Relaxed structures from a DFT study of an ordered monolayer of the alcohol C18H38O (R-OH → RO* + H*, R = octadecyl, H* on a surface anion) on bare rutile GeO2(110)

They can include metastable forms, forms that only their symmetry keeps from distorting, and reference structures, such as a clean host or a free molecule. Many lattices were held, and may come from another functional. Learned potentials proposed many of the starting structures, and made any amorphous part.

A slab (36 C, 24 Ge, 76 H and 50 O atoms), relaxed in rev-vdW-DF2 with the first 36 atoms held:
186
Lattice="-8.2938 1.6804 0 1.3176 -6.7217 0 0 0 54" pbc="T T F"
O -0.506 -4.201 1
O -6.474 -0.84 1
O -4.149 0.84 1
Ge -1.668 -5.041 2.067
Ge 0.657 -3.361 2.067
Ge -5.311 0 2.067
O -5.138 -5.138 2.163
O -2.813 -3.458 2.163
O -6.492 -3.265 2.162
O -0.488 -1.777 2.163
O -4.167 -1.585 2.162
O -1.841 0.096 2.162
Ge -4.652 -3.361 2.459
Ge -2.327 -1.681 2.459
Ge -0.002 0 2.459
O -0.506 -4.202 3.44
O -6.474 -0.841 3.44
O -4.149 0.84 3.44
O -4.653 -3.361 4.256
O -2.328 -1.681 4.256
O -0.002 0 4.256
Ge -0.506 -4.202 5.282
Ge -6.475 -0.841 5.282
Ge -4.149 0.84 5.282
O -0.955 -6.03 5.391
O -2.383 -4.053 5.39
O -6.923 -2.669 5.391
O -0.058 -2.373 5.39
O -4.598 -0.989 5.391
O -6.026 0.988 5.39
Ge -5.816 -4.201 5.512
Ge -3.49 -2.521 5.512
Ge -1.165 -0.841 5.512
O -4.653 -3.361 6.677
O -2.328 -1.681 6.677
O -0.002 -0.001 6.677
O -2.835 -5.868 7.271
O -0.499 -4.179 7.301
O -6.503 -0.844 7.297
Ge -5.334 -0.005 8.449
Ge -1.653 -5.022 8.469
O -5.109 -5.176 8.57
O -2.785 -3.493 8.595
Ge -4.664 -3.351 8.646
Ge 0.65 -3.361 8.564
O -6.53 -3.212 8.554
O -0.466 -1.817 8.612
O -4.201 -1.533 8.556
O -1.88 0.141 8.565
Ge 1.312 -6.711 8.652
Ge -2.334 -1.674 8.654
O -4.149 0.827 9.681
O -0.521 -4.228 9.794
O -6.443 -0.825 9.779
O 1.306 -6.668 10.52
O -4.692 -3.334 10.519
O -2.375 -1.633 10.574
Ge -2.852 -5.861 11.463
O -2.418 -4.083 11.72
O -0.06 -2.352 11.665
Ge -6.489 -0.808 11.701
Ge -0.524 -4.185 11.761
O -6.951 -2.614 11.752
Ge -3.553 -2.536 11.8
Ge -1.131 -0.792 11.79
O -5.983 0.995 11.793
O -1.045 -6.016 11.858
Ge -5.84 -4.163 11.911
O -4.594 -0.912 11.861
O 1.27 -6.695 13.001
O -4.65 -3.33 13.012
O -2.291 -1.731 13.056
H -1.736 -2.455 13.485
O -0.603 -3.867 13.656
O -6.7 -0.775 13.722
H -7.49 -1.393 13.921
H -2.282 -4.939 14.251
H -4.788 -0.306 14.305
H -0.713 -5.803 14.442
C -1.216 -4.826 14.542
H -5.305 -1.952 14.739
C -5.626 -0.899 14.702
H -7.331 1.327 15.548
H -4.296 -5.013 15.613
H -1.071 -2.186 15.611
H -2.711 -2.84 15.757
C -1.143 -4.324 15.976
C -6.063 -0.37 16.052
C -6.405 1.12 16.117
C -1.688 -2.91 16.178
H -0.093 -4.372 16.325
H -6.91 -0.971 16.434
H -1.707 -5.038 16.605
H -5.221 -0.579 16.74
H -4.776 -3.06 17.235
H -6.505 -3.43 17.302
H -1.38 -0.385 17.282
H -3.083 -0.839 17.421
C -5.219 -5.151 17.573
C -1.703 -2.491 17.647
C -5.531 -3.669 17.771
C -2.08 -1.026 17.855
H -4.274 -5.387 18.105
H -0.701 -2.67 18.087
H -7.316 0.966 18.078
H -2.399 -3.14 18.214
H -0.399 -5.225 18.977
H -5.147 -1.168 18.954
H -2.108 -5.652 19.135
H -6.867 -1.558 19.063
C -5.556 -3.272 19.25
C -2.072 -0.609 19.324
C -5.876 -1.799 19.498
C -1.101 -5.861 19.551
H -4.573 -3.511 19.703
H -6.292 -3.903 19.786
H -1.071 -0.817 19.754
H -2.779 -1.246 19.892
H -5.483 0.695 20.634
H -0.704 -3.348 20.669
H -2.412 -3.766 20.849
H -7.195 0.292 20.798
C -1.066 -5.452 21.022
C -5.865 -1.408 20.976
C -6.191 0.067 21.211
C -1.402 -3.98 21.253
H -0.06 -5.667 21.436
H -4.87 -1.637 21.407
H -6.586 -2.039 21.532
H -1.769 -6.086 21.598
H -4.456 -4.142 22.326
H -0.983 -1.466 22.36
H -6.165 -4.551 22.522
H -2.689 -1.878 22.563
C -1.348 -3.568 22.723
C -6.143 0.477 22.683
C -5.152 -4.77 22.916
C -1.675 -2.094 22.955
H -0.338 -3.787 23.126
H -5.136 0.257 23.09
H -2.047 -4.197 23.308
H -6.846 -0.152 23.263
H -4.712 -2.258 24.036
H 0.07 -6.298 24.059
H -6.419 -2.667 24.242
H -2.951 0.003 24.271
C -5.081 -4.361 24.388
C -1.6 -1.68 24.424
C -5.404 -2.887 24.63
C -1.933 -0.208 24.658
H -4.067 -4.583 24.778
H -0.584 -1.893 24.811
H -5.774 -4.992 24.977
H -2.287 -2.313 25.019
H -0.201 -4.407 25.73
H -4.975 -0.375 25.712
H -6.676 -0.793 25.943
H -1.9 -4.838 25.954
C -5.325 -2.473 26.1
C -1.856 0.215 26.126
C -0.88 -5.034 26.342
C -5.655 -0.999 26.325
H -4.308 -2.685 26.486
H -0.837 0.013 26.513
H -6.012 -3.102 26.699
H -2.539 -0.415 26.728
H -3.948 -5.183 27.344
H -0.508 -2.49 27.368
H -2.197 -2.949 27.599
H -6.954 1.091 27.598
C -0.802 -4.585 27.801
C -5.568 -0.554 27.785
C -1.175 -3.115 27.992
C -5.928 0.919 27.978
H 0.222 -4.758 28.185
H -4.543 -0.735 28.165
H -1.469 -5.219 28.417
H -6.238 -1.183 28.404
C -4.519 -5.334 29.429
C -1.106 -2.65 29.445
H -4.77 -4.266 29.525
H -1.36 -1.582 29.541
H -3.5 -5.476 29.828
H -0.095 -2.792 29.859
H -1.807 -3.22 30.078
H -6.526 0.821 30.074

A slab (36 C, 24 Ge, 76 H and 50 O atoms), relaxed in rev-vdW-DF2 with the first 36 atoms held:
186
Lattice="-8.2938 1.6804 0 1.3176 -6.7217 0 0 0 54" pbc="T T F"
O -0.506 -4.201 1
O -6.474 -0.84 1
O -4.149 0.84 1
Ge -1.668 -5.041 2.066
Ge 0.657 -3.361 2.066
Ge -5.311 0 2.066
O -5.138 -5.138 2.163
O -2.813 -3.458 2.163
O -6.492 -3.265 2.162
O -0.488 -1.777 2.163
O -4.167 -1.585 2.162
O -1.841 0.096 2.162
Ge -4.652 -3.361 2.459
Ge -2.327 -1.681 2.459
Ge -0.002 0 2.459
O -0.506 -4.202 3.44
O -6.474 -0.841 3.44
O -4.149 0.84 3.44
O -4.653 -3.361 4.256
O -2.328 -1.681 4.256
O -0.002 0 4.256
Ge -0.506 -4.202 5.282
Ge -6.475 -0.841 5.282
Ge -4.149 0.84 5.282
O -0.955 -6.03 5.391
O -2.383 -4.053 5.39
O -6.923 -2.669 5.391
O -0.058 -2.373 5.39
O -4.598 -0.989 5.391
O -6.026 0.988 5.39
Ge -5.816 -4.201 5.512
Ge -3.49 -2.521 5.512
Ge -1.165 -0.841 5.512
O -4.653 -3.361 6.677
O -2.328 -1.681 6.677
O -0.002 -0.001 6.677
O -2.808 -5.869 7.278
O -0.504 -4.204 7.29
O -6.494 -0.859 7.277
Ge -5.311 -0.002 8.4
Ge -1.634 -5.024 8.522
Ge 0.624 -3.383 8.522
O -5.1 -5.183 8.573
O -2.786 -3.506 8.587
O -6.516 -3.221 8.596
O -0.454 -1.823 8.571
O -4.203 -1.543 8.58
O -1.874 0.137 8.577
Ge -4.65 -3.364 8.659
Ge -2.323 -1.685 8.668
Ge -0.005 -0.001 8.663
O -6.457 -0.82 9.701
O -4.167 0.821 9.704
O -0.508 -4.201 9.807
O -2.327 -1.679 10.545
O 0.001 -0.024 10.538
O -4.641 -3.372 10.585
Ge -6.483 -0.831 11.49
Ge -4.141 0.829 11.494
O -1.017 -6.031 11.808
Ge -5.855 -4.222 11.83
O -2.406 -4.121 11.831
O -6.893 -2.61 11.783
O 0.006 -2.385 11.823
O -5.985 0.953 11.839
Ge -3.449 -2.517 11.854
O -4.64 -0.955 11.855
Ge -1.167 -0.849 11.934
Ge -0.498 -4.21 11.974
O 1.309 -6.68 13.02
O -2.331 -1.717 13.031
O -4.65 -3.389 13.065
O -0.383 -4.178 13.797
H -5.198 -2.811 13.762
H -2.334 -4.8 14.226
H -6.898 -0.226 14.194
H -7.09 -2.383 14.417
H -5.119 -0.358 14.422
H -1.039 -6.007 14.574
C -1.303 -4.933 14.612
O -6.149 -2.129 14.676
C -6.099 -0.683 14.812
H -1.039 -2.302 15.586
H -4.309 -4.917 15.838
H -2.705 -2.83 15.777
H -6.059 -5.141 15.851
C -1.249 -4.414 16.039
C -1.687 -2.957 16.197
C -6.264 -0.236 16.253
H -0.222 -4.548 16.434
C -6.445 1.28 16.369
H -1.897 -5.069 16.653
H -7.142 -0.746 16.687
H -5.387 -0.566 16.837
H -1.302 -0.409 17.282
H -4.705 -2.905 17.45
H -3.014 -0.827 17.441
H -6.43 -3.254 17.559
C -1.667 -2.509 17.658
C -5.164 -4.987 17.828
C -2.009 -1.034 17.863
C -5.45 -3.499 18.014
H -0.665 -2.707 18.09
H -2.369 -3.133 18.245
H -4.198 -5.237 18.31
H -7.247 1.147 18.373
H -0.268 -5.235 19.004
H -5.038 -0.98 19.145
H -1.982 -5.636 19.162
H -6.757 -1.37 19.276
C -1.975 -0.618 19.335
C -5.444 -3.079 19.483
C -0.979 -5.865 19.574
C -5.762 -1.602 19.707
H -0.973 -0.843 19.752
H -4.453 -3.309 19.924
H -2.684 -1.246 19.909
H -6.172 -3.698 20.044
H -0.551 -3.363 20.715
H -5.354 0.91 20.82
H -2.264 -3.765 20.882
C -0.938 -5.467 21.049
H -7.067 0.508 20.984
C -5.739 -1.19 21.178
C -1.259 -3.992 21.29
C -6.063 0.287 21.4
H 0.066 -5.696 21.462
H -1.647 -6.097 21.621
H -4.74 -1.413 21.604
H -6.455 -1.815 21.748
H -0.83 -1.486 22.425
H -4.322 -3.917 22.511
H -2.541 -1.892 22.596
H -6.033 -4.321 22.687
C -1.211 -3.591 22.764
C -6.02 0.703 22.869
C -1.535 -2.116 23.003
C -5.026 -4.542 23.095
H -0.206 -3.816 23.173
H -1.917 -4.22 23.341
H -5.015 0.483 23.281
H -6.726 0.079 23.45
H 0.206 -6.33 24.134
H -4.597 -2.029 24.216
H -2.821 -0.019 24.309
H -6.307 -2.437 24.393
C -1.485 -1.713 24.477
C -4.974 -4.131 24.565
C -1.813 -0.239 24.715
C -5.299 -2.657 24.799
H -0.478 -1.934 24.882
H -3.966 -4.353 24.97
H -5.676 -4.76 25.147
H -2.187 -2.345 25.054
H -0.07 -4.45 25.811
H -4.881 -0.143 25.895
H -1.78 -4.857 25.991
H -6.588 -0.558 26.074
C -1.764 0.175 26.187
C -5.248 -2.242 26.269
C -0.773 -5.07 26.403
C -5.58 -0.767 26.486
H -0.757 -0.042 26.596
H -4.24 -2.456 26.677
H -2.468 -0.449 26.771
H -5.95 -2.868 26.855
H -0.365 -2.538 27.444
H -3.891 -4.954 27.538
H -2.071 -2.954 27.618
H -6.907 1.324 27.718
C -0.726 -4.626 27.866
C -5.535 -0.328 27.949
C -1.068 -3.145 28.045
C -5.899 1.146 28.138
H 0.282 -4.824 28.28
H -4.523 -0.514 28.359
H -1.427 -5.242 28.462
H -6.225 -0.957 28.544
C -1.037 -2.679 29.499
C -4.549 -5.121 29.596
H -1.271 -1.605 29.583
H -4.8 -4.052 29.691
H -0.043 -2.841 29.948
H -3.549 -5.271 30.037
H -1.771 -3.23 30.11
H -6.586 1.031 30.206

A slab (36 C, 24 Ge, 76 H and 50 O atoms), relaxed in rev-vdW-DF2 with the first 36 atoms held:
186
Lattice="6.9763 5.0413 0 -3.643 5.0413 0 0 0 54" pbc="T T F"
O 0.502 4.201 1
O 2.828 5.882 1
O 5.153 7.562 1
Ge -0.66 3.361 2.066
Ge 1.665 5.041 2.066
Ge 3.99 6.722 2.066
O 0.484 1.776 2.162
O 2.809 3.457 2.162
O -1.805 4.944 2.163
O 5.135 5.137 2.162
O 0.52 6.625 2.163
O 2.846 8.305 2.163
Ge 2.324 1.68 2.459
Ge 4.649 3.361 2.459
Ge 6.975 5.041 2.459
O 0.502 4.2 3.44
O 2.827 5.881 3.44
O 5.153 7.561 3.44
O 2.323 1.68 4.256
O 4.649 3.361 4.256
O 6.974 5.041 4.256
Ge 0.502 4.2 5.282
Ge 2.827 5.881 5.282
Ge 5.152 7.561 5.282
O 0.053 2.372 5.391
O 2.378 4.053 5.391
O -1.375 4.349 5.39
O 4.704 5.733 5.391
O 0.95 6.029 5.39
O 3.276 7.71 5.39
Ge 1.161 0.84 5.512
Ge 3.486 2.52 5.512
Ge 5.811 4.201 5.512
O 2.323 1.68 6.677
O 4.649 3.36 6.677
O 6.974 5.041 6.677
O -1.799 2.521 7.298
O 0.487 4.174 7.298
O 2.84 5.873 7.272
Ge 1.65 5.024 8.452
O 0.559 6.574 8.528
Ge 4.014 6.73 8.467
O 0.456 1.808 8.615
Ge -0.661 3.35 8.562
O 2.781 3.5 8.572
O -1.774 4.894 8.583
O 5.108 5.173 8.595
O 2.882 8.257 8.56
Ge 1.009 8.389 8.643
Ge -1.308 6.715 8.651
Ge 3.337 10.07 8.663
O 2.814 5.892 9.685
O 0.518 4.23 9.778
O 5.125 7.552 9.786
O -1.246 6.698 10.518
O 1.022 8.338 10.522
O 3.345 10.025 10.579
Ge 2.831 5.867 11.468
O 0.074 2.365 11.625
Ge 0.52 4.181 11.701
O 4.654 5.703 11.722
Ge 5.179 7.521 11.747
O 2.397 4.09 11.784
O -1.361 4.304 11.768
Ge -2.41 5.892 11.777
O 3.295 7.644 11.846
Ge 2.13 9.182 11.807
O 1.025 5.994 11.854
Ge -0.135 7.545 11.917
O -0.022 0.043 13.045
O 2.304 1.675 12.999
O 1.025 8.41 13.032
H -0.515 0.812 13.472
O -1.504 2.305 13.652
O 0.352 4.088 13.697
H -0.38 3.401 13.905
H 3.446 7.103 14.108
H 2.366 4.028 14.226
C 4.431 6.865 14.539
H 4.523 5.761 14.6
H 1.405 6.347 14.65
C 1.395 4.192 14.714
H 1.232 3.359 15.419
C 1.308 5.542 15.401
H -0.836 5.714 15.494
H -2.852 4.57 15.648
H 2.682 8.589 15.698
C 4.519 7.48 15.931
H 2.182 5.624 16.076
H -1.395 2.616 16.19
H 3.711 2.862 16.25
C 0.02 5.743 16.194
C 3.678 8.739 16.16
H 4.173 6.711 16.646
H -0.111 4.901 16.904
C -0.005 7.061 16.966
H 1.489 2.079 17.179
H 5.19 4.853 17.454
H -0.478 0.996 17.603
H 0.894 7.132 17.613
C 3.5 9.009 17.655
C 2.385 2.167 17.825
H 2.386 4.332 17.925
C 6.139 5.065 17.987
H -2.497 4.204 18.116
H 3.163 8.071 18.139
H -1.319 6.355 18.529
C 2.31 3.471 18.617
H 0.153 3.508 18.759
H 3.188 3.545 19.289
H 3.918 6.109 19.263
C 1.026 3.589 19.437
C 5.856 5.174 19.485
H 0.995 5.752 19.556
H 5.24 7.248 19.55
H 5.488 4.195 19.852
C 4.846 6.259 19.85
H -0.171 0.316 20.027
H 0.951 2.724 20.126
C 0.921 4.883 20.242
H -1.239 4.902 20.367
H 1.79 4.962 20.925
C -0.371 4.982 21.051
H 2.64 7.364 21.085
H -0.405 7.144 21.191
C 4.495 6.279 21.337
H 4.023 8.383 21.5
H 4.045 5.306 21.619
H -0.443 4.11 21.731
C 3.544 7.41 21.723
C -0.486 6.269 21.868
H 5.424 6.36 21.935
H 0.995 1.248 21.974
H 0.376 6.341 22.559
C -1.785 6.362 22.667
H 1.829 3.482 22.831
H 1.364 8.606 22.928
C 3.125 7.375 23.192
H -1.864 5.484 23.337
H 2.589 6.425 23.396
H 2.799 9.499 23.441
C 1.734 2.6 23.496
H -0.429 2.632 23.562
C 2.243 8.554 23.6
H 4.026 7.35 23.834
H 2.584 2.66 24.203
C 0.42 2.685 24.273
H 0.394 4.842 24.48
H 3.711 4.755 24.785
H 0.324 1.794 24.923
C 1.767 8.482 25.049
C 0.285 3.947 25.125
H -1.878 3.997 25.152
H 1.176 7.554 25.194
H 5.169 5.57 25.353
C 4.571 4.645 25.474
H 2.64 8.385 25.721
H 1.124 3.992 25.847
C -1.043 4.025 25.88
H -1.037 6.175 26.134
H -1.16 3.119 26.508
H 2.393 5.895 26.615
H 0.303 0.292 26.728
C -1.18 5.269 26.757
C 4.059 4.551 26.91
H 3.457 3.626 27.02
C 3.219 5.752 27.337
H 3.835 6.672 27.275
H -0.362 5.282 27.504
C -2.526 5.361 27.478
H 4.916 4.435 27.601
H 1.096 2.487 27.724
H -2.664 4.461 28.107
C 0.979 1.577 28.337
H 1.009 6.994 28.387
C 2.636 5.624 28.744
H -0.006 1.628 28.829
H 2.017 4.706 28.8
H 1.751 1.609 29.124
H 2.42 7.738 29.139
C 1.788 6.829 29.153
H 3.455 5.48 29.476
H 0.475 5.79 30.549
C 1.133 6.675 30.524
H 0.523 7.555 30.782
H 1.889 6.547 31.316

A slab (18 C, 16 Ge, 38 H and 33 O atoms), relaxed in rev-vdW-DF2 with the first 24 atoms held:
105
Lattice="-5.9684 3.3609 0 -4.6508 -3.3609 0 0 0 54" pbc="T T F"
O -6.474 -0.84 1
O -4.149 0.84 1
Ge -5.311 0 2.067
Ge -2.986 1.681 2.067
O -4.167 -1.585 2.162
O -8.781 -0.097 2.163
O -1.841 0.096 2.162
O -6.456 1.584 2.163
Ge -2.327 -1.681 2.459
Ge -0.002 0 2.459
O -6.474 -0.841 3.44
O -4.149 0.84 3.44
O -2.328 -1.681 4.256
O -0.002 0 4.256
Ge -6.475 -0.841 5.282
Ge -4.149 0.84 5.282
O -4.598 -0.989 5.391
O -8.351 -0.693 5.39
O -2.272 0.692 5.391
O -6.026 0.988 5.39
Ge -3.49 -2.521 5.512
Ge -1.165 -0.841 5.512
O -2.328 -1.681 6.677
O -0.002 -0.001 6.677
O -6.491 -0.818 7.286
O -4.174 0.873 7.291
Ge -7.631 -1.654 8.494
O -4.206 -1.523 8.536
Ge -5.341 0.001 8.496
O -1.889 0.151 8.535
Ge -4.673 -3.335 8.635
O -8.762 -0.121 8.622
O -6.442 1.556 8.622
Ge -2.344 -1.66 8.663
O -4.13 0.812 9.7
O -6.468 -0.856 9.796
O -4.744 -3.237 10.506
O -2.398 -1.586 10.583
Ge -4.196 0.893 11.484
O -6.025 1.047 11.648
O -8.424 -0.684 11.665
Ge -3.567 -2.486 11.832
Ge -6.522 -0.779 11.844
Ge -1.173 -0.761 11.823
O -4.613 -0.868 11.9
O -2.387 0.749 11.914
O -4.696 -3.31 12.993
O -8.253 1.63 13.064
H -7.671 0.873 13.483
O -6.692 -0.362 13.646
H -2.155 1.034 14.376
C -7.062 -1.3 14.684
H -8.159 -1.244 14.845
H -4.388 -0.781 14.927
H -4.663 -2.323 15.737
C -4.801 -1.23 15.848
C -6.296 -0.919 15.94
H -6.449 0.16 16.128
H -2.053 -0.826 16.15
H -6.741 -1.454 16.8
C -2.557 -1.169 17.077
C -4.019 -0.726 17.06
H -4.072 0.38 17.096
H -8.484 1.085 17.052
H -5.789 2.522 17.408
H -4.511 -1.079 17.989
C -1.788 -0.66 18.297
H -1.821 0.446 18.319
H -6.266 1.135 18.398
C -6.3 2.24 18.352
H -8.211 -0.79 18.668
H -2.31 -0.99 19.218
H -4.22 -2.798 19.48
C -5.526 2.819 19.537
C -8.731 -1.032 19.617
H -4.071 1.224 19.695
H -5.984 -0.742 19.924
H -6.053 2.561 20.477
H -7.937 0.668 20.696
C -7.946 -0.435 20.784
C -6.51 -0.949 20.878
H -6.52 -2.052 20.983
H -3.757 -0.669 21.176
H -8.475 -0.656 21.732
H -5.696 0.765 21.917
C -5.716 -0.335 22.031
C -4.284 -0.862 22.132
H -4.305 -1.963 22.247
H -1.532 -0.609 22.414
H -6.247 -0.529 22.984
H -3.446 0.853 23.159
C -3.48 -0.247 23.28
C -2.055 -0.792 23.374
H -8.058 1.469 23.493
H -5.275 2.803 23.614
H -4.008 -0.43 24.236
H -5.847 -2.447 24.397
C -1.234 -0.187 24.514
C -5.778 2.621 24.583
H -5.822 1.522 24.696
H -1.747 -0.374 25.477
H -3.549 -2.405 25.612
H -8.571 -0.549 25.722
C -9.595 -0.14 25.713
H -5.397 3.01 26.695

A slab (18 C, 16 Ge, 38 H and 33 O atoms), relaxed in rev-vdW-DF2 with the first 24 atoms held:
105
Lattice="4.6508 3.3609 0 -3.643 5.0413 0 0 0 54" pbc="T T F"
O 0.502 4.201 1
O 2.828 5.882 1
Ge -0.661 3.361 2.067
Ge 1.665 5.041 2.067
O 0.484 1.776 2.162
O 2.809 3.457 2.162
O -1.805 4.944 2.163
O 0.52 6.625 2.163
Ge 2.324 1.68 2.459
Ge 4.649 3.361 2.459
O 0.502 4.2 3.44
O 2.827 5.881 3.44
O 2.323 1.68 4.256
O 4.649 3.361 4.256
Ge 0.501 4.2 5.282
Ge 2.827 5.881 5.282
O 0.053 2.372 5.391
O 2.378 4.053 5.391
O -1.375 4.349 5.39
O 0.95 6.029 5.39
Ge 1.161 0.84 5.512
Ge 3.486 2.52 5.512
O 2.323 1.68 6.677
O 4.649 3.36 6.677
O 0.477 4.235 7.281
O 2.805 5.911 7.298
O 0.451 1.841 8.528
Ge -0.652 3.39 8.496
O 2.758 3.509 8.529
Ge 1.634 5.041 8.498
Ge 4.628 3.39 8.627
O -1.787 4.921 8.628
O 0.536 6.6 8.63
Ge 2.307 1.703 8.672
O -1.793 2.48 9.707
O 0.51 4.185 9.788
O -0.103 0.142 10.501
O 2.236 1.796 10.596
Ge 2.792 5.93 11.493
O -1.446 4.367 11.622
O 0.952 6.1 11.618
Ge 1.077 0.871 11.831
Ge 3.483 2.608 11.823
Ge 0.437 4.292 11.841
O -0.038 2.458 11.941
O 2.327 4.161 11.907
O 4.643 3.363 12.999
O -1.301 6.695 13.059
H -0.749 5.935 13.52
O 0.179 4.704 13.641
H 2.659 4.014 14.374
H 0.431 2.816 14.51
C 0.55 3.884 14.769
C 1.975 4.164 15.223
H 2.057 5.228 15.515
H -0.175 4.114 15.571
H 0.749 7.858 15.613
H 2.06 2.225 16.187
C 2.419 3.258 16.375
C 3.94 3.225 16.538
H -0.326 0.9 16.625
H -1.999 3.43 16.946
H 1.945 3.58 17.321
H 0.3 6.441 17.702
C 0.755 7.452 17.747
C -2.378 3.948 17.849
H -1.91 4.953 17.84
H -0.093 2.387 18.275
H 0.367 7.916 18.675
C -1.927 3.187 19.096
H 0.101 3.942 19.094
H 2.21 5.566 19.13
C -0.418 2.964 19.163
H 1.837 1.38 19.594
H -2.26 3.734 20
C 0.035 2.24 20.429
H 2.078 2.949 20.371
H -0.503 1.274 20.512
C 1.541 1.984 20.474
H 0.145 5.434 20.906
H -0.265 2.829 21.318
C -1.639 6.325 21.75
H 0.411 7.011 21.66
C -0.136 6.053 21.78
H -2.186 5.367 21.862
H 2.11 4.459 22.23
H 1.722 1.895 22.629
H 2.38 6.044 22.962
C 1.831 5.09 23.096
C 0.329 5.365 23.063
H -0.22 4.411 23.187
H 4.085 3.536 23.543
H 0.051 5.988 23.934
H -0.309 1.753 24.296
C 3.802 4.153 24.418
C 2.297 4.416 24.386
H 1.754 3.459 24.516
H -2.207 4.264 24.844
H 2.015 5.045 25.252
H -1.944 5.837 25.629
C 4.282 3.466 25.697
C -2.506 4.89 25.702
H 0.097 7.55 25.819
H 4.004 4.086 26.569
H -2.18 4.378 26.621

A slab (18 C, 16 Ge, 38 H and 33 O atoms), relaxed in rev-vdW-DF2 with the first 24 atoms held:
105
Lattice="-5.9684 3.3609 0 -4.6508 -3.3609 0 0 0 54" pbc="T T F"
O -6.474 -0.84 1
O -4.149 0.84 1
Ge -5.311 0 2.067
Ge -2.986 1.681 2.067
O -4.167 -1.585 2.162
O -8.781 -0.097 2.163
O -1.841 0.096 2.162
O -6.456 1.584 2.163
Ge -2.327 -1.681 2.459
Ge -0.002 0 2.459
O -6.474 -0.841 3.44
O -4.149 0.84 3.44
O -2.328 -1.681 4.256
O -0.002 0 4.256
Ge -6.475 -0.841 5.282
Ge -4.149 0.84 5.282
O -4.598 -0.989 5.391
O -8.351 -0.693 5.39
O -2.272 0.692 5.391
O -6.026 0.988 5.39
Ge -3.49 -2.521 5.512
Ge -1.165 -0.841 5.512
O -2.328 -1.681 6.677
O -0.002 -0.001 6.677
O -6.493 -0.816 7.286
O -4.176 0.875 7.291
Ge -7.632 -1.654 8.493
O -4.207 -1.523 8.531
Ge -5.341 0.002 8.496
O -1.89 0.151 8.53
Ge -4.675 -3.334 8.636
O -8.763 -0.12 8.626
O -6.442 1.556 8.625
Ge -2.346 -1.659 8.663
O -4.126 0.808 9.701
O -6.467 -0.86 9.795
O -4.754 -3.227 10.508
O -2.406 -1.576 10.582
Ge -4.2 0.898 11.486
O -8.426 -0.677 11.648
O -6.032 1.053 11.625
Ge -3.57 -2.481 11.831
Ge -6.525 -0.775 11.834
Ge -1.179 -0.757 11.826
O -4.618 -0.863 11.905
O -2.393 0.755 11.934
O -4.692 -3.313 12.995
O -8.262 1.633 13.064
H -7.686 0.867 13.483
O -6.708 -0.333 13.621
H -6.451 -2.229 14.478
C -6.751 -1.209 14.766
H -7.794 -1.236 15.138
H -5.824 1.405 15.151
H -4.766 -0.823 15.507
C -5.811 -0.647 15.828
C -6.026 0.846 16.083
H -9.623 0.029 16.337
H -7.092 1.034 16.325
H -5.958 -1.226 16.76
H -4.09 1.125 17.009
C -5.144 1.411 17.194
C -5.244 2.932 17.31
H -0.331 -0.145 17.488
H -2.851 -1.227 17.557
H -7.963 -0.142 18.244
H -5.412 0.945 18.163
C -9.017 0.155 18.415
C -3.136 -1.684 18.526
H -4.189 -1.389 18.698
H -2.062 0.878 18.795
H -9.3 -0.298 19.386
H -7.175 1.96 19.468
C -2.26 -1.107 19.638
C -2.35 0.414 19.76
H -3.403 0.708 19.931
H -5.918 -0.39 20.046
H -2.548 -1.567 20.604
H -5.073 -2.674 20.706
C -6.126 -2.378 20.876
C -6.212 -0.858 21.007
H -7.266 -0.562 21.174
H -5.116 1.686 21.291
H -1.764 0.516 21.839
H -4.289 -0.598 21.965
C -5.341 -0.295 22.129
C -5.418 1.226 22.253
H -6.472 1.528 22.411
H -8.98 0.411 22.522
H -5.64 -0.758 23.091
H -3.5 1.5 23.222
C -4.555 1.799 23.378
C -9.294 -0.04 23.485
H -4.382 -3.103 23.625
H -2.262 -0.853 23.723
H -4.858 1.344 24.341
H -7.392 0.255 24.48
C -8.45 0.553 24.615
C -2.575 -1.283 24.694
H -3.634 -0.992 24.823
H -8.77 0.115 25.581
H -6.639 2.419 25.704
C -1.735 -0.677 25.817
H -1.809 0.422 25.829
H -2.065 -1.047 26.802

A slab (16 Ge and 32 O atoms), relaxed in rev-vdW-DF2 with the first 24 atoms held:
48
Lattice="-5.9684 3.3609 0 -4.6508 -3.3609 0 0 0 54" pbc="T T F"
O -6.474 -0.84 1
O -4.149 0.84 1
Ge -5.311 0 2.067
Ge -2.986 1.681 2.067
O -4.167 -1.585 2.162
O -8.781 -0.097 2.163
O -1.841 0.096 2.162
O -6.456 1.584 2.163
Ge -2.327 -1.681 2.459
Ge -0.002 0 2.459
O -6.474 -0.841 3.44
O -4.149 0.84 3.44
O -2.328 -1.681 4.256
O -0.002 0 4.256
Ge -6.475 -0.841 5.282
Ge -4.149 0.84 5.282
O -4.598 -0.989 5.391
O -8.351 -0.693 5.39
O -2.272 0.692 5.391
O -6.026 0.988 5.39
Ge -3.49 -2.521 5.512
Ge -1.165 -0.841 5.512
O -2.328 -1.681 6.677
O -0.002 -0.001 6.677
O -6.471 -0.846 7.277
O -4.146 0.835 7.279
Ge -5.311 -0.002 8.454
Ge -2.986 1.679 8.454
O -4.202 -1.536 8.588
O -8.744 -0.149 8.568
O -1.877 0.145 8.589
O -6.418 1.531 8.568
Ge -8.293 1.677 8.695
Ge -5.967 3.356 8.695
O -6.478 -0.834 9.729
O -4.153 0.845 9.731
O -8.278 1.655 10.562
O -5.953 3.336 10.562
Ge -6.469 -0.848 11.543
Ge -4.144 0.833 11.546
O -4.624 -0.952 11.826
O -2.299 0.728 11.826
O -8.307 -0.753 11.886
O -5.982 0.927 11.885
Ge -9.453 0.831 11.952
Ge -7.128 2.511 11.952
O -2.335 -1.672 13.043
O -0.007 0.004 13.043
